{"formula": "α-Cu3V2O8", "sg": "P-1", "xc": "PBEsol+DMFT", "remark": "doubtful: differences from other cells or methods may come from unequal k-meshes, smearings or other settings", "largest equal-time local magnetic moment of any d shell [μ_B]": 0.962}
{"formula": "TaTiCrC3", "sg": "Cm, #8", "case": "Mn-for-Cr substitution (Mn_Cr) (site 2 of 2), 1/4 substitution", "xc": "PBEsol+DMFT", "largest equal-time local magnetic moment of any d shell [μ_B]": 2.516}
{"formula": "Cu2LuO4", "sg": "I41/a, #88", "case": "Hg-for-Cu substitution (Hg_Cu), 1/8 substitution", "xc": "PBEsol+DMFT", "largest equal-time local magnetic moment of any d shell [μ_B]": 0.868}
{"formula": "Co3Ti", "sg": "I4/mmm, #139", "xc": "PBEsol+DMFT", "remark": "doubtful: the result may have an error that comes from the set-up or the analysis", "largest equal-time local magnetic moment of any d shell [μ_B]": 1.620}
{"formula": "CoFe4Mn", "sg": "P3m1, #156", "case": "(11-20) facet, 3.6 Å thick", "xc": "PBEsol+DMFT", "largest equal-time local magnetic moment of any d shell [μ_B]": 2.502}